Simulation summary

* tetragonal BaCaMn₂O₆ (barium calcium manganese oxide) in P4/mmm, No. 123: PBE (remark: not the ground state) volume 11.6 Å³/atom
* trigonal Ge₆Si₅Sn in P3m1, No. 156: GFN1-xTB (tight binding) (remark: without LO-TO splitting) highest zone-center phonon 347 cm-1
* monoclinic COW₂ in Cc, No. 9: PBE lattice constant a 5.763 Å, lattice constant b 10.06 Å, lattice constant c 5.918 Å, density 15.31 g/cm³, mean distance to the nearest neighbour 2.164 Å, β of the conventional cell 90.18 °
* tetragonal Hg₂STe in P4/mmm, No. 123, lattice fixed to that of Eu₂STe: CHGNet 0.3.0 (machine-learned potential) (remark: without LO-TO splitting) highest zone-center phonon 50 cm-1
* rhombohedral Ge₄SSnTe₄ in R3m, No. 160: MS2 (remark: doubtful) hole mass (harmonic mean over directions) 0.179 m_e
* LuTaO4 in Cmmm: PBEsol (remark: doubtful) hole mass (harmonic mean over directions) 2.154 m_e
* orthorhombic Nb₃N₅ (niobium nitride) in Cmcm, No. 63, +1.2% axial strain in the [100] direction: PBE hole mass (harmonic mean over directions) 0.587 m_e, energy relative to the unstrained cell 1.203 meV/atom, uniaxial stress, positive in tension 2.580 GPa
* wurtzite boron nitride, -1% axial strain in the [11̄00] direction: GFN1-xTB (tight binding) energy relative to the unstrained cell 1.628 meV/atom, uniaxial stress, positive in tension -8.868 GPa
* InAg3Se2 in Pmmm: PET-OMAD-S (machine-learned potential) volume 25.1 Å³/atom
* tetragonal Pb₂SSe₃Sn₂ in I4/mmm, No. 139, at 1 gigapascals: r²SCAN change in volume -1.783 %
* tetragonal PbTiO3 in P4mm, +1% biaxial strain in the (001) plane, other dimensions held: PBEsol mean electronic relative permittivity 6.130, long-wavelength refractive index (mean over directions) 2.476, birefringence (extraordinary less ordinary index) -0.065 [experimental value: unstrained PbTiO3 (P4mm): electronic permittivity = 7 (300 K), refractive index = 2.668 (ceramic, at 633 nm)]
* NiAl3 in Imm2: PBE volume 14.7 Å³/atom
* rhombohedral Al₄As₃Ga₃P₄ in R3m, No. 160: MACE-MPA-0 (machine-learned potential) volume 21.9 Å³/atom
* monoclinic O₅PTa in C2/c, No. 15: HSE06@PBE (remark: doubtful: the k-points may have missed a band edge, or a crossing of bands) calculated band gap 5.57 eV
* tetragonal Zr₃Hf₂S₁₀ (zirconium hafnium sulfide) in I4/mmm, No. 139, at 1.5 gigapascals: PBEsol density of states within about 0.4 eV of the Fermi level 0.226 states/eV per atom
* Ge3C in P-4m2: PBE bulk modulus 90 GPa
* WMoO6 in P4mm: PBEsol lattice constant a 5.304 Å, lattice constant c 3.963 Å, density 5.596 g/cm³, mean distance to the nearest neighbour 1.817 Å
* orthorhombic NaCdSb (sodium cadmium antimonide) in Pnma, No. 62, +0.8% (001) biaxial strain: MACE-MPA-0 (machine-learned potential) energy relative to the unstrained cell 0.506 meV/atom, mean in-plane stress, positive in tension 0.363 GPa
* orthorhombic NiCdO₄ (nickel cadmium oxide) in Amm2, No. 38, at 10 gigapascals: vdW-DF-C09 density of states within about 0.2 eV of the Fermi level 0.486 states/eV per atom, spin polarisation near the Fermi level -6.87 %, largest spin moment on one atom 0.076 μB
* trigonal CdMnS₂ (cadmium manganese sulfide) in P3m1, No. 156: WC (remark: not the ground state; doubtful: it includes the strain energy of another functional's geometry) energy relative to the Cm structure 12.89 meV/atom
* trigonal C₈PbSi₇ in P3m1, No. 156: MACE-MPA-0 (machine-learned potential) volume 11.5 Å³/atom
* Ag2CdSn in P3m1, -1.5% biaxial strain in the (10-10) plane: MACE-MPA-0 (machine-learned potential) volume 21.3 Å³/atom
* ZrGa2-type Al₂Ti, sheared by +5.4% between the [010] and [100] axes: r²SCAN mean distance to the nearest neighbour 2.667 Å, shortest distance from Al to its first shell of neighbours 2.639 Å, longest distance from Al to its first shell of neighbours 2.932 Å
* AgInI₂ (silver indium iodide), two-dimensional structure, uniaxial Δa/a0 = +1.6%, with a the shortest lattice vector: PBE (remark: doubtful: the k-points may have missed a band edge, or a crossing of bands) electron effective mass 0.60 m_e
* monoclinic HfTi₇Si₈ (hafnium titanium silicide) in Pm, No. 6: PET-MAD-S 1.6 (machine-learned potential) bulk modulus 138 GPa
* monoclinic copper cobalt tin sulfide in C2, No. 5: PET-OMat-S (machine-learned potential) formation energy -0.33 eV/atom
* Ge5Si3 in P3m1: PBEsol (remark: doubtful: the gap is so narrow that the bands may be inverted) hole mass (harmonic mean over directions) 0.102 m_e
* monoclinic Li₂C₃ (lithium carbide) in C2/m, No. 12: SevenNet-l3i5 (machine-learned potential) volume 9.1 Å³/atom
* trigonal HfSSe in P3m1, No. 156, +1.5% (0001) biaxial strain: HSE06 calculated smallest direct gap 2.369 eV
* rhombohedral Al₃GaO₆ (aluminum gallium oxide) in R3, No. 146, +2% (0001) biaxial strain: PBEsol electron effective mass 0.36 m_e
* monoclinic Mn₂CrO₄ (manganese chromium oxide) in C2/c, No. 15: MACE-MPA-0 (machine-learned potential) volume 11.7 Å³/atom
* rhombohedral AsGaInN in R3m, No. 160, -3% axial strain in the [112̄0] direction: PBEsol lattice constant c 19.98 Å, density 6.155 g/cm³, mean distance to the nearest neighbour 2.220 Å, shortest distance from In to its first shell of neighbours 2.175 Å, longest distance from In to its first shell of neighbours 2.175 Å, mean transverse strain 0.877 %